Calculated properties

Compound; Case; Method; Remark; Result
amorphous multicomponent oxide with In, Ga and Zn cations in a mole ratio of 3:1:1; "In atom (neighbours O at 2.08, 2.15, 2.16, 2.23 and 2.30 Å; H at 1.97 Å; nearest metal Ga at 3.06 Å; 1.97 Å from the defect) at an O vacancy holding one H (charge +1; as H on metal; the missing O was bonded to 3 In; nearest metals In at 2.0 Å, In at 2.1 Å, In at 2.3 Å, Zn at 2.8 Å and Ga at 3.3 Å)"; LAK on r²SCAN geometries; "such values missed their lab check, which had only other elements; a learned potential made the glass; includes a lasting rearrangement of the glass"; "quadrupole coupling C_Q of ¹¹⁵In 128 MHz; field-gradient asymmetry η 0.40"
In-Zn-O in the amorphous phase (In:Zn at. ratio 1:2); In atom (bonded to 5 O at 2.05 to 2.39 Å), defect-free, quenched sample 6; LAK on r²SCAN geometries; "such values missed their lab check, which had only other elements; a learned potential made the glass"; quadrupole coupling C_Q of ¹¹⁵In 250 MHz
amorphous InGaZnO4; "In atom (bonded to 6 O; to 5 O without the defect; 3.81 Å from the defect) at an O vacancy holding one H (charge -1; as H on metal; the missing O was bonded to 1 In, 1 Ga and 1 Zn; nearest metals Zn at 1.7 Å, In at 1.9 Å, Ga at 2.3 Å, Ga at 2.6 Å and Ga at 3.1 Å)"; LAK on r²SCAN geometries; "such values missed their lab check, which had only other elements; a learned potential made the glass; it may ionize in a larger cell; metals trap two of the electrons, and in HSE06 such forms are almost never as stable as charge +1"; quadrupole coupling C_Q of ¹¹⁵In 204 MHz
In-Zn-O in the amorphous phase (In:Zn at. ratio 2:1); "In atom (bonded to 4 O and 1 H; to 4 O without the defect; 2.24 Å from the defect) at interstitial H (charge -1; as H on metal; nearest metals Zn at 1.7 Å, In at 2.1 Å, In at 2.2 Å, In at 3.0 Å and In at 3.0 Å)"; LAK on r²SCAN geometries; "such values missed their lab check, which had only other elements; a learned potential made the glass; usually not the lowest form at this charge"; quadrupole coupling C_Q of ¹¹⁵In 160 MHz
amorphous multicomponent oxide with In, Ga and Zn cations in a mole ratio of 3:2:1; In atom (bonded to 5 O at 2.04 to 2.33 Å), defect-free, quenched sample 8; r²SCAN with semicore states; "such values missed their lab check, which had only other elements; a learned potential made the glass"; quadrupole coupling C_Q of ¹¹⁵In -362 MHz
amorphous multicomponent oxide with In, Ga and Zn cations in a mole ratio of 10:1:1; In atom (bonded to 5 O at 2.02 to 2.32 Å), defect-free, quenched sample 7; LAK on r²SCAN geometries; "such values missed their lab check, which had only other elements; a learned potential made the glass"; quadrupole coupling C_Q of ¹¹⁵In 237 MHz
In-Ga-O in the amorphous phase (In:Ga at. ratio 2:1); "In atom (bonded to 5 O; to 6 O without the defect; 2.97 Å from the defect) at interstitial H (charge +1; as a hydroxyl; nearest metals In at 2.4 Å, In at 2.4 Å, In at 3.0 Å, Ga at 3.1 Å and Ga at 3.1 Å)"; LAK on r²SCAN geometries; "such values missed their lab check, which had only other elements; a learned potential made the glass; the sign means little, as η is near 1"; quadrupole coupling C_Q of ¹¹⁵In -341 MHz
In-Ga-O in the amorphous phase (In:Ga at. ratio 3:1); In atom (bonded to 6 O at 2.11 to 2.41 Å), defect-free, quenched sample 8; LAK on r²SCAN geometries; "such values missed their lab check, which had only other elements; a learned potential made the glass"; quadrupole coupling C_Q of ¹¹⁵In -136 MHz
amorphous multicomponent oxide with In, Ga and Zn cations in a mole ratio of 1:2:1; "In atom (bonded to 5 O; 3.64 Å from the defect) at an O vacancy holding one H (charge +1; as H on metal; the missing O was bonded to 2 Ga and 1 Zn; nearest metals Ga at 1.6 Å, Zn at 2.6 Å, Ga at 2.7 Å, Ga at 2.9 Å and Ga at 3.1 Å)"; HSE06 on r²SCAN geometries; "such values missed their lab check, which had only other elements; a learned potential made the glass"; quadrupole coupling C_Q of ¹¹⁵In -116 MHz
amorphous In2O3; "In atom (bonded to 5 O; 2.73 Å from the defect) at an O vacancy holding two H (charge +2; as one H on metal and a hydroxyl; the missing O was bonded to 3 In; nearest metals In at 2.2 Å, In at 2.3 Å, In at 2.4 Å, In at 3.2 Å and In at 3.2 Å)"; LAK on r²SCAN geometries; "such values missed their lab check, which had only other elements; a learned potential made the glass"; quadrupole coupling C_Q of ¹¹⁵In -142 MHz
amorphous In-Ga oxide (In:Ga = 1:2); In atom (bonded to 4 O at 2.05 to 2.15 Å), defect-free, quenched sample 8; r²SCAN with semicore states; "such values missed their lab check, which had only other elements; a learned potential made the glass"; quadrupole coupling C_Q of ¹¹⁵In 304 MHz
amorphous In-Ga-Zn oxide (In:Ga:Zn = 2:1:3); "In atom (bonded to 4 O; 3.51 Å from the defect) at interstitial H (charge -1; as a hydroxyl; nearest metals Zn at 2.4 Å, Ga at 2.5 Å, Ga at 2.5 Å, Ga at 2.6 Å and Zn at 3.3 Å)"; r²SCAN; "such values missed their lab check, which had only other elements; a learned potential made the glass; metals trap two of the electrons, and in HSE06 such forms are almost never as stable as charge +1; includes a lasting rearrangement of the glass; the sign means little, as η is near 1"; "quadrupole coupling C_Q of ¹¹⁵In 309 MHz; field-gradient asymmetry η 0.97"